Calculated properties

| compound | space group | system | measured | functional | result |
|---|---|---|---|---|---|
| SiO2 | Fd-3m | +3.6% uniaxial strain along [001] | unstrained SiO2 (phase not stated): band gap = 9.0 eV (300 K) | GW (G0W0@PBE) | calculated band gap 8.4 eV |
| HfZr3O8 | Cmmm | - | - | DFT-PBEsol | volume 11 Å³/atom |